splitting of a free WCl5(OH2) molecule into neutral WCl4(OH2) and Cl fragments / B2GP-PLYP-D3(BJ)//ωB97X-D3(BJ) (remark: not checked against measurements) / bond dissociation energy at 0 K 2.79 eV
gas-phase dissociation i-C3F7OCH3 → (CF3)2CFOCH2 + H, parent molecule: heptafluoroisopropyl methyl ether / PBE0-D3(BJ)//ωB97X-D3(BJ) (remark: not checked against measurements) / bond dissociation energy at 0 K 4.08 eV
the gas-phase dissociation AlCl3(PMe3) → AlCl2(PMe3) + Cl / ωB97M-V//ωB97X-D3(BJ) (remark: not checked against measurements) / bond dissociation energy at 0 K 5.39 eV
the gas-phase dissociation EtSH → CH3CHSH + H, parent molecule: ethanethiol / ωB97M-V//ωB97X-D3(BJ) (remark: not checked against measurements) / bond dissociation energy at 0 K 3.95 eV
gas-phase dissociation TaCl(NMe2) → TaCl + NMe2 / CCSD(T)//ωB97X-D3(BJ) (remark: not checked against measurements; a ground state's spin is unsure) / bond dissociation energy at 0 K 4.29 eV
splitting of a free CFBrI2 molecule into neutral CBrI2 and F fragments / CCSD(T)//ωB97X-D3(BJ) (remark: not checked against measurements) / bond dissociation energy at 0 K 4.24 eV
the gas-phase dissociation SiH(vinyl) → SiH + C2H3 / B2GP-PLYP-D3(BJ)//ωB97X-D3(BJ) (remark: not checked against measurements) / bond dissociation energy at 0 K 3.59 eV
gas-phase dissociation GeCl3(OEt) → GeCl3 + OEt / r2SCAN-D4//ωB97X-D3(BJ) (remark: not checked against measurements; a structure keeps a stray imaginary mode) / bond dissociation energy at 0 K 3.35 eV
splitting of a free GaBr2I molecule into neutral GaBrI and Br fragments / CCSD(T)//ωB97X-D3(BJ) (remark: not checked against measurements) / bond dissociation energy at 0 K 3.47 eV
gas-phase dissociation Ir(acac)(cod) → Ir(cod) + acac, acac: acetylacetonato, cod: 1,5-cyclooctadiene / PBE0-D3(BJ)//ωB97X-D3(BJ) (remark: not checked against measurements) / bond dissociation energy at 0 K 5.05 eV
gas-phase dissociation Sn(dmamp)2 → Sn(dmamp) + dmamp, dmamp: 1-dimethylamino-2-methyl-2-propoxo / PBE0-D3(BJ)//ωB97X-D3(BJ) (remark: not checked against measurements) / bond dissociation energy at 0 K 3.73 eV
the gas-phase dissociation MoCl5(AsH3) → MoCl4(AsH3) + Cl / r2SCAN-D4//ωB97X-D3(BJ) (remark: not checked against measurements) / bond dissociation energy at 0 K 2.00 eV
splitting of a free HfF(NH2) molecule into neutral Hf(NH2) and F fragments / PBE0-D3(BJ)//ωB97X-D3(BJ) (remark: not checked against measurements; the spin-orbit correction may lower a closed shell slightly too much) / bond dissociation energy at 0 K 6.71 eV
dissociation of gaseous SnH2(NH2) into SnH2 and NH2 / CCSD(T)//ωB97X-D3(BJ) (remark: not checked against measurements) / bond dissociation energy at 0 K 2.05 eV
gas-phase dissociation Si(CH2SiMe3)Cl3 → SiCl3 + CH2SiMe3 / r2SCAN-D4//ωB97X-D3(BJ) (remark: not checked against measurements) / bond dissociation energy at 0 K 3.71 eV
the gas-phase dissociation InH2(OMe) → InH(OMe) + H / PBE0-D3(BJ)//ωB97X-D3(BJ) (remark: not checked against measurements) / bond dissociation energy at 0 K 2.81 eV